Simulation summary

formula & case & theory & remark & result \\
\hline
the reaction Rh(CH2CHCHCH2)(Cp)* → Rh(CH2CHCHCH)(Cp)* + H* on Rh(100) & - & rev-vdW-DF2 & it probably has a faster way to split & length of the breaking C-H bond in the transition state 1.57 Å; abs(ν_imag) at the TS, rigid slab 786 cm-1; Q_ads^TS (Bader, net) -0.30 e; ZPE correction to the forward barrier -0.07 eV \\
dissociation of adsorbed CH3CHC into adsorbed CH2CHC and H on Ir(100) & - & rev-vdW-DF2 & - & length of the breaking C-H bond in the transition state 1.43 Å; abs(ν_imag) at the TS, rigid slab 800 cm-1; Q_ads^TS (Bader, net) -0.29 e; ZPE correction to the forward barrier -0.14 eV \\
reaction Ru(acac)2(CO)2* + O* → Ru(CH3C(O)CHC(CH2)O)(acac)(CO)2* + OH* on Ru(10-15) precovered with 5.9 O per nm² & 1.69 nm² cell, acac: acetylacetonate & rev-vdW-DF2 & the layer rearranges into a higher form than its reference, and a lower one may exist; the search may have missed a lower arrangement of the layer & length of the breaking C-H bond in the transition state 1.42 Å; hydrogen-oxygen distance in the activated complex (bond being formed) 1.16 Å; abs(ν_imag) at the TS, rigid slab 964 cm-1; Q_ads^TS (Bader, net) -1.44 e; ZPE correction to the forward barrier -0.16 eV \\